Simulation summary

We ran rev-vdW-DF2 on HCO on EtCp-precovered Rh(111) (1.9 EtCp/nm²) (slab area 1.57 × 10⁻¹⁴ cm² per cell) and found that its shortest C–Rh bond length between adsorbate and surface is 2.06 Å, its shortest O–Rh bond length between adsorbate and surface is 2.12 Å, its r(C–H) within the adsorbate is 1.11 Å and its r(C–O) within the adsorbate is 1.30 Å.